First-principles data

* orthorhombic Mn₃Co₂O₈ (space group Pmn2₁): r2SCAN+U net spin moment 0.2 Bohr magnetons per atom
* orthorhombic TaHfC (space group Pnma): r2SCAN, for the best-conducting or the mean polarisation (remark: above a zero of ε1 at 1.12 eV that is too damped to count) ħω_p of the lowest plasmon (most conductive polarisation or polarisation average) 21.36 eV
* hexagonal Hf₃CaN₄ (space group P6₃/mmc), (10-12) facet: r2SCAN WF 2.9 eV
* Mn4RhS8 (space group C2/m): r2SCAN density 4.22 g/cm3, ΔE vs. competing phases 44 meV per atom, atomization energy per atom 4.03 eV per atom, N(EF) 0.10 per eV per atom
* orthorhombic NbLiCs₂Te₄ (space group Fddd), (012) facet: r2SCAN+rVV10 surface energy σ 0.2 J m-2
* Pt2Mo-type Ni₂Mo (space group Immm): r2SCAN+rVV10 current spin polarization P (majority minus minority) 0.00 %, rms Fermi velocity 4.45 10⁵ m/s, ωp,min over all directions 4.09 eV, resistivity × mean free path (ρλ) 8.2 10⁻¹⁶ Ω m², ρ × λ (best axis) 5.6 10⁻¹⁶ Ω m², product of bulk resistivity and mean free path along the least favourable axis 12.9 10⁻¹⁶ Ω m²
* cubic Hf₄BN₃ (space group Pm-3m): r2SCAN density 13.15 g/cm3, ΔE vs. competing phases 0 meV per atom, atomization energy per atom 7.42 eV per atom, N(EF) 0.26 per eV per atom
* tetragonal ZnHg₂MgSe₄ (space group I-4), (102) facet: r2SCAN+rVV10 surface energy σ 0.4 J m-2
* hexagonal In₂SrP₂ (space group P6₃/mmc): r2SCAN κL,c(300 K) from DFT (r2SCAN) + phonon BTE 5.32 W/m-K
* monoclinic Co₇Fe₃ (space group C2/m): Meep, on r2SCAN extinction ratio of the wire-grid polariser at a wavelength of 365 nm 35.1 dB, WGP transmittance at 365 nm 67 %
* cubic MnHf (space group Fd-3m): r2SCAN bulk elastic modulus 99 GPa
* Ti2InN (space group P63/mmc): isotropic Eliashberg theory in r2SCAN superconducting critical temperature Tc from the isotropic Eliashberg equations 1.1 K [experiment: superconducting temperature = 7.5 K]
* trigonal AlYTeO₆ (space group P-31c): HSE06 κL along the highest-κL direction (BTE, HSE06, 300 K) 12.70 W/m-K
* hexagonal ZrHf₃N₄ (space group P6₃/mmc): r2SCAN, with independent particles thin-film extinction coefficient (k) at λ = 365 nm 1.11, index of refraction of the film at 365 nm 1.13
* SnVO4 (space group Cmmm): HSE06 theoretical smallest direct band-gap energy Eg,dir 2.90 eV, density 5.98 g/cm3, ΔE vs. competing phases 34 meV per atom
* orthorhombic InBr₂ (indium dibromide) (space group Pnna): r2SCANh theoretical band gap Eg 3.2 eV
* Ti9SnO20 (space group C2/m): r2SCAN formation energy from the elements -3.2 eV per atom
* tetragonal ZnMgS₂ (space group P-4m2), temperature: 300: HSE06 κL along the highest-κL direction (BTE, HSE06, 300 K) 18.71 W/m-K, κL,avg (300 K, isotopically pure, BTE, HSE06) 18.40 W/m-K, proportion of heat-carrying phonon scattering due to 4-phonon interactions at 300 K (Peierls-Boltzmann equation, HSE06 hybrid functional) 9.0 %, thermal-conductivity-weighted median phonon mean free path at 300 K from HSE06 BTE calculations 90.8 nm, lattice thermal conductivity κa at 300 K (Boltzmann transport, HSE06 hybrid functional) 18.71 W/m-K, κL along b at 300 K (BTE, HSE06) 18.71 W/m-K
* tetragonal Sn₂Ru (space group I4/mcm): r2SCAN formation energy from the elements -0.1 eV per atom
* orthorhombic Y₂SrS₄ (space group Pnma): evGW0 from r2SCAN minimum direct band gap (evGW0) 3.58 eV [experiment: band gap = 3.1 eV (orthorhombic)]
* monoclinic MnBO₃ (space group C2/c): r2SCAN+U MFP above which phonons contribute half of κL at 300 K from the Boltzmann transport equation with r²SCAN+U 22.8 nm, four-phonon scattering fraction for heat-carrying modes at 300 K from the Boltzmann transport equation with r2SCAN+U 5.0 %
* InSbSe (space group Pm): a photodiode's simulation (drift-diffusion, with HSE06's gap and carriers and r2SCAN+rVV10's spectrum) (remark: for evenly absorbed light, since the calculation absorbs none) photocurrent density at saturation 444.8 A/cm²
* Ti3AlC2 (space group P63/mmc): r2SCAN lowest principal value of ρe-ph at 300 K from the r2SCAN functional 12.36 μΩ cm, resistivity ratio of the least conductive to the most conductive direction at the r2SCAN level 5.21, phonon-limited resistivity at 77 K from the Ziman formula (r2SCAN) 1.03 μΩ cm, phonon-limited (1/ρ)(dρ/dT) at T = 300 K from r2SCAN 0.457 % per K, r2SCAN Drude scattering time τ at 300 K 26.6 fs, Drude plasma frequency calculated with r2SCAN 3.29 eV
* orthorhombic CuNb₂Si₂ (space group Immm), (011) facet: r2SCAN+rVV10 WF 4.6 eV